First-principles data

Task: estimate the rev-vdW-DF2 result for c-[C(C(C)₂)CHCHC(CH₂)CHCH] adsorbed on Ru(0001) (remark: this method missed its lab check).
Answer: ΔEf [CH₄(g)/H₂(g) reference] 9.01 eV

Task: estimate the DD-PBE0 result for interstitial O in amorphous In-Ga-Zn oxide (In:Ga:Zn = 3:2:1) (at a site where it rests at charge 0 as a peroxide ion, with O bonded to In at 2.10 Å, In at 2.12 Å, and O bonded to Zn at 2.18 Å, In at 2.21 Å) (remark: a learned potential made the glass; not checked against measurements, and a related check on crystals missed; one site in one model).
Answer: transition level ε(−2/0) measured down from the CBM 1.19 eV and transition level ε(−2/0) measured from the VBM 1.85 eV

Q: What does r2SCAN+rVV10//rev-vdW-DF2 give for the reaction HMe-amd* → Me-amd* + H* on Ni(111) (HMe-amd: N,N'-dimethylacetamidine, Me-amd: N,N'-dimethylacetamidinate) (remark: not checked against measurements)?
A: The reaction energy E_rxn, non-interacting separate adsorbates is -0.46 eV.

Q: What does r2SCAN with semicore states give for an O atom (bonded to 2 In and 2 Zn at 2.02 to 2.22 Å) in amorphous InGaZnO4 of low density (5.53 g/cm³) (defect-free, quenched sample 6) (remark: such values missed their lab check; a learned potential made the glass)?
A: The ¹⁷O quadrupolar coupling constant C_Q is 1.47 MHz.